VASP (PBE) gives a 10 µm, 7×10¹⁵ cm⁻³ doped 2H-GaN drift layer a breakdown voltage (BV) of 1220 V, a log10(J_tunnel) at VBR of -2.20 A/cm² and a drift velocity of electrons at breakdown of 1.12 10⁷ cm/s.